DFT results

r²SCAN gives CeNi4Cd in #216 a magnetic moment per atom of 0.01 Bohr magnetons per atom.

r2SCAN+rVV10 gives Ba2SiSe4 in #62 a magnetic moment per atom of 0.00 Bohr magnetons per atom.

r²SCAN predicts that TbTh2Al7 in #65 (remark: 4f moments left out) has a magnetic moment per atom of 0.00 Bohr magnetons per atom.

r²SCAN predicts that CsHg in #166 has a magnetic moment per atom of 0.00 Bohr magnetons per atom.

r²SCAN predicts that BaNiN in Pnma has a magnetic moment per atom of 0.00 Bohr magnetons per atom.

r²SCAN gives Pb4ZnF10 in #42 a magnetic moment per atom of 0.00 Bohr magnetons per atom.

r2SCAN+rVV10 gives KTa(BO3)2 in #148 a magnetic moment per atom of 0.00 Bohr magnetons per atom.

r²SCAN predicts that SrBeF4 in I41/amd has a magnetic moment per atom of 0.00 Bohr magnetons per atom.

r2SCAN+rVV10 predicts that BaBiO2Cl in Cmcm has a magnetic moment per atom of 0.00 Bohr magnetons per atom.

r2SCAN+rVV10 gives NaN3 in #64 a magnetic moment per atom of 0.00 Bohr magnetons per atom.

r2SCAN+rVV10 predicts that Cu3PS4 in #215 has a magnetic moment per atom of 0.00 Bohr magnetons per atom.

r2SCAN+D4 gives tetragonal ZrOS in #129 a magnetic moment per atom of 0.00 Bohr magnetons per atom.